compound	symmetry	system	functional	remark	result
Al2AgTi	P4mm	-	r2SCAN meta-GGA	-	DOS near EF (about ±0.2 eV) 0.503 states/eV per atom; average Fermi velocity 4.141 10⁵ m/s
Ag5F4Br	I4/m	-	DFT (PBEsol)	-	DOS near EF (about ±0.2 eV) 0.201 states/eV per atom; elastic stiffness coefficient c11 91.50 GPa; elastic stiffness coefficient c12 82.76 GPa; elastic stiffness coefficient c13 38.23 GPa; elastic stiffness coefficient c33 83.79 GPa; elastic stiffness coefficient c44 -12.61 GPa
HfTi2Al2	-	(100) film, about 7 Å thick (on the ordered crystal's own axes), with In for the outermost Al	r2SCAN meta-GGA	-	DOS near EF (about ±0.2 eV) 0.988 states/eV per atom
PdIr4Sc5	P4/mmm	-	optB86b-vdW	doubtful	DOS near EF (about ±0.2 eV) 0.289 states/eV per atom
(110)-oriented Cu3NiSc4 surface	P4/mmm	9.0 Å film	HISS	-	DOS near EF (about ±0.2 eV) 0.592 states/eV per atom
(100)-oriented NiRu2Mo surface	Imm2	6.8 Å film	DFT (PBEsol)	-	DOS near EF (about ±0.2 eV) 1.449 states/eV per atom
Hf3Si	-	(111) film, about 7 Å thick	rMGGAC	-	DOS near EF (about ±0.2 eV) 1.104 states/eV per atom
AuCu4	I4/m	(110) surface, 4.1 Å film	r2SCAN meta-GGA	-	DOS near EF (about ±0.2 eV) 0.265 states/eV per atom
CrB2	R-3m	(11-20) surface, 7.2 Å film	DFT (PBEsol)	-	DOS near EF (about ±0.2 eV) 0.458 states/eV per atom; near-EF spin polarization 26.55 %; largest single-site spin moment (m_max) 0.985 Bohr magnetons
(001)-oriented VTi2O6 surface	Pnnm	12.4 Å film	DFT (PBEsol)	-	DOS near EF (about ±0.2 eV) 0.384 states/eV per atom; near-EF spin polarization 99.37 %; largest single-site spin moment (m_max) 0.737 Bohr magnetons
ScY2Mg	-	(110) film, about 7 Å thick	r2SCAN meta-GGA	-	DOS near EF (about ±0.2 eV) 1.844 states/eV per atom
(100)-oriented WNb4Ge3 surface	I4/mcm	10.0 Å film	r2SCAN meta-GGA	-	DOS near EF (about ±0.2 eV) 0.665 states/eV per atom
Al3Y2Si2	C2/m	-	DFT-LDA	-	DOS near EF (about ±0.2 eV) 0.298 states/eV per atom
(110)-oriented NiRh2Ge surface	Fm-3m	4.2 Å film	HSE06 hybrid DFT	doubtful: the cells may be in different spin or electronic states, so their differences needn't come from the stated change	DOS near EF (about ±0.2 eV) 0.251 states/eV per atom; near-EF spin polarization 19.37 %; largest single-site spin moment (m_max) 1.434 Bohr magnetons
AlNi2V	P4/mmm	-	DFT-LDA	-	DOS near EF (about ±0.2 eV) 0.916 states/eV per atom; average Fermi velocity 3.248 10⁵ m/s
(001)-oriented Al5V4 surface	I4/mmm	7.1 Å film	v2-sregTM	-	DOS near EF (about ±0.2 eV) 0.753 states/eV per atom
TaAsTe	Immm	-	HSE06 hybrid DFT	-	DOS near EF (about ±0.2 eV) 0.364 states/eV per atom
IrRuSc2	Fm-3m	-	TM	-	DOS near EF (about ±0.2 eV) 0.467 states/eV per atom; average Fermi velocity 7.197 10⁵ m/s
BaPt2GeBi	P21/m	(010) surface, 4.7 Å film	HISS+SOC	-	DOS near EF (about ±0.2 eV) 0.429 states/eV per atom
(100)-oriented Zn4AgNi surface	C2/m	8.6 Å film	r2SCAN+rVV10	doubtful	DOS near EF (about ±0.2 eV) 0.344 states/eV per atom
Sn3Se4	R-3m	sheet, 1 layer	r2SCAN+rVV10	doubtful	DOS near EF (about ±0.2 eV) 0.410 states/eV per atom
Zr2PtGa2	P4/mbm	(100) surface, 13.0 Å film	HSE06 hybrid DFT	-	DOS near EF (about ±0.2 eV) 0.423 states/eV per atom
Ta2Mo3	R-3m	(0001) surface, 18.5 Å film	WC	-	DOS near EF (about ±0.2 eV) 0.733 states/eV per atom
Sn3NbS8	C2/m	sheet, 2 layers	r2SCAN meta-GGA	doubtful: the cells may differ in a second way, such as a distortion that only some of them made, so their differences needn't come from the stated change	DOS near EF (about ±0.2 eV) 0.177 states/eV per atom
(11-20)-oriented Al2NbHf3C2 surface	P3m1	8.0 Å film	HISS	-	DOS near EF (about ±0.2 eV) 0.369 states/eV per atom
(11-20)-oriented Al5Ni2Rh2Ir surface	R3m	8.3 Å film	HSE06 hybrid DFT	-	DOS near EF (about ±0.2 eV) 0.319 states/eV per atom
(10-10)-oriented Sn3Ni2RhSc3 surface	P-62m	12.6 Å film	r2SCAN meta-GGA	-	DOS near EF (about ±0.2 eV) 0.563 states/eV per atom
LaPdAg2In4	R-3m	(10-10) surface, 6.7 Å film	r2SCAN+SOC	-	DOS near EF (about ±0.2 eV) 0.527 states/eV per atom
AlPt2Mg	I4/mmm	-	vdW-DF3-opt2	-	DOS near EF (about ±0.2 eV) 0.275 states/eV per atom; average Fermi velocity 8.903 10⁵ m/s
ZrSnS2Te2	Pm	sheet, 3 layers	HSE06+D3(BJ)	-	DOS near EF (about ±0.2 eV) 0.202 states/eV per atom
(110)-oriented Ir2MnHf surface	Fm-3m	8.9 Å film	r2SCAN+rVV10	-	DOS near EF (about ±0.2 eV) 0.546 states/eV per atom; near-EF spin polarization -1.83 %; largest single-site spin moment (m_max) 4.215 Bohr magnetons
PdCoLaP2	-	(110) film, about 8 Å thick ({100} on the underlying tetragonal axes), with Ru for the outermost Co	DFT (PBEsol)	-	DOS near EF (about ±0.2 eV) 0.687 states/eV per atom